Simulation summary

crystal  symmetry  theory  enthalpy of formation [eV per atom]
AgIn2Ga2  Ibam  DFT (r2SCAN)  0.05